{"compound": "m-HfO₂", "system": "gold substitutional on hafnium, charge -2, spin 1/2, about C1 symmetry, nucleus: O with 4 Hf at 2.10 to 2.29 Å, 4.47 Å from the atom with the most spin", "method": "HSE06", "¹⁷O principal hyperfine coupling constant (smallest in magnitude) [MHz]": -3.69, "¹⁷O HFC principal value Aii (second largest in magnitude) [MHz]": -3.74, "largest-magnitude principal value of the ¹⁷O hyperfine tensor [MHz]": -8.75, "core spin-polarisation contribution to A_iso(¹⁷O) [MHz]": 1.24}
{"compound": "alpha-quartz SiO₂", "system": "scandium substitutional on silicon, charge 0, spin 1/2, about C1 symmetry, nucleus: O with 2 Si at 1.60 to 1.63 Å, 2.52 Å from the atom with the most spin", "method": "HSE06", "remark": "HSE06, which gave the structure, may spread the hole too far", "¹⁷O principal hyperfine coupling constant (smallest in magnitude) [MHz]": 11.3, "¹⁷O HFC principal value Aii (second largest in magnitude) [MHz]": 11.5, "largest-magnitude principal value of the ¹⁷O hyperfine tensor [MHz]": -35.9, "core spin-polarisation contribution to A_iso(¹⁷O) [MHz]": 13.0}